Computed values

Calculations on bis(cyclopentadienyl)ruthenium adsorbed on a full inhibitor layer of acetylacetone (enol) (bound by Hacac → C5H7O2* + ½ H2; 2.5 per nm²) on bare Ru(0001) (1.57 nm² cell) with r²SCAN+rVV10 yield a nearest-neighbor distance from the molecule's H to inhibitor O of 2.32 Å, a height of the precursor's Ru relative to the undisturbed layer's topmost non-H atom of -0.1 Å and a net Bader charge of the adsorbed molecule of 0.00 e.

With r²SCAN+rVV10, we obtain for tetrakis(dimethylamido)hafnium adsorbed on a full inhibitor layer of butylphosphonic acid (bound by BuPO3H2 + OH* → PC4H10O3* + H2O; 3.4 per nm²) on amorphous SiO₂ film surface with an areal OH density of 4.1/nm² (1.45 nm² of surface per supercell) (remark: one patch of a glass that a learned potential made; the slab has a lower form) a nearest-neighbor distance from the molecule's H to inhibitor O of 2.46 Å, a height of the precursor's Hf relative to the undisturbed layer's topmost non-H atom of 0.3 Å and a net Bader charge of the adsorbed molecule of 0.02 e.